Compound; Space group; Functional; Minimum optical phonon frequency ω_min at the Γ point (imaginary modes negative) [1/cm]
Al5P4Sb; I-4m2; GGA-PBEsol; 63.27
Sc2InAl2N5; #160; SevenNet-0+D3(BJ) (machine-learned potential); 103.6